Simulation summary

rev-vdW-DF2 predicts that iridium acetylacetonate Ir(acac)3 on iridium (111) precovered with boron at 23.6 atoms/nm² (1.61 nm² cell, acac: acetylacetonate) (remark: the search may have missed a lower arrangement of the layer) has a shortest bond from adsorbate C to surface B of 1.72 Å, a longest C-C bond length within the adsorbate of 1.50 Å, a longest Ir-O bond length within the adsorbate of 2.03 Å and a longest C-O bond length within the adsorbate of 1.29 Å.